{"formula": "first activated complex formed as HF splits the scandium–nitrogen bond of ScF2(H2O)-NHSc(OH)2(H2O) (a cluster mimicking ScN) in aqueous solution", "case": "3 further explicit waters, etchant at 1 mol/L, a path on which the metal first binds the new group; at this point: Sc-F forms", "xc": "ωB97M-V/SMD//B3LYP-D4", "Wiberg bond index (WBI) for the Sc-N bond to the departing group": 0.44, "central Sc atomic charge (IAO) [e]": 1.47, "charge of the departing N atom in the intrinsic atomic orbital basis [e]": -1.02, "Wiberg index for the partially formed Sc-F bond": 0.10}